Simulation summary

With LC-ωPBE-D3(BJ)/SMD//B3LYP-D4, we obtain for the transformation of NH2OH plus Ge(OH)3(OSiH3) into Ge(OH)3(ONH2) plus SiH3(OH) under aqueous conditions (solutes in molecular (undissociated) form, 1 M in pure water, implicit solvation only) (remark: checked against only a few measurements) a reaction free energy at 25 °C of 17.5 kJ/mol.

With r²SCAN-D4/SMD//B3LYP-D4, we obtain for the aqueous reaction CH3C(O)OOH + Si2H6 → CH3COOH + SiH2(OH)(SiH3) (undissociated molecules at 1 mol/L in pure water, no explicit solvent) (remark: checked against only a few measurements) a reaction free energy at 25 °C of -394.8 kJ/mol.